lone copper adatom on monolayer MoTe2 / r2SCAN+rVV10 / distance to the nearest Te atom (at its lowest site) 2.47 Å / height above the clean surface's outermost atom (at its lowest site) 1.22 Å / Bader charge (at its lowest site) 0.14 e / magnitude of its Hirshfeld spin moment (at its lowest site) 0.21 μB